DFT results

| compound | symmetry | functional | wavelength of the reflectance dip [nm] | dip reflectivity R_dip [%] |
|---|---|---|---|---|
| Hf2MoCo | P4/mmm | r2SCAN meta-GGA | 430 | 47 |
| CoBe3 | I4/mmm | r2SCAN meta-GGA | 470 | 45 |
| Ti8Sb | I4/mmm | r2SCAN meta-GGA | 530 | 48 |
| ZnGa3Al2 | P-1 | r2SCAN meta-GGA | 640 | 82 |
| CrFeRh2 | Pmmm | r2SCAN meta-GGA | 440 | 63 |
| Yb3Ge5 | P-62m | r2SCAN meta-GGA | 660 | 48 |
| ScSnSe3 | Cmc21 | r2SCAN+rVV10 | 420 | 30 |
| MgRhZn4 | F-43m | r2SCAN meta-GGA | 660 | 40 |
| YIrGa3 | P21/m | r2SCAN meta-GGA | 600 | 49 |
| Mg2Au2Zn | P4/mbm | r2SCAN meta-GGA | 460 | 77 |
| Zr3RhAl3Ge2 | P-62m | r2SCAN meta-GGA | 480 | 47 |
| Ba3Ga2Al4 | C2/m | r2SCAN meta-GGA | 670 | 44 |
| ScPd | Cmcm | r2SCAN meta-GGA | 400 | 36 |
| FeZn2Ga | I4/mmm | r2SCAN meta-GGA | 700 | 54 |
| Ca3MgZn | Cmcm | r2SCAN meta-GGA | 490 | 42 |
| V6RuRh | Cmmm | r2SCAN meta-GGA | 460 | 58 |
| SrCaGaSi | Amm2 | r2SCAN meta-GGA | 510 | 38 |
| La5Sn3O | P63/mcm | r2SCAN meta-GGA | 670 | 41 |
| Ba3NiSn4 | Pmmn | r2SCAN meta-GGA | 620 | 39 |
| Mg6Sn2N | Fm-3m | r2SCAN meta-GGA | 620 | 56 |
| La6Cu5Au | Immm | r2SCAN meta-GGA | 720 | 51 |
| Ba4N12Te | R-3 | r2SCAN meta-GGA | 410 | 6 |
| YRhGa4Al | P4/mmm | r2SCAN meta-GGA | 440 | 49 |
| YAuZn4 | P-6m2 | r2SCAN meta-GGA | 490 | 48 |